When the etch step (*Si)Si(OH)3 + H2O(g) + H2O(g) → *SiH + H2O(g) + Si(OH)4(g) (H2O breaking the last Si-Si back bond, with a second H2O as the proton's relay; once the site has reacted with 2 H2O) on Si(111), with one H on each top Si atom (1.15 nm² cell) is calculated with HSE06-D3(BJ)//r2SCAN+rVV10 (remark: not checked against measurements), the total binding energy of the two coadsorbed reactants relative to the free molecules and surface (negative if bound) is -0.99 eV.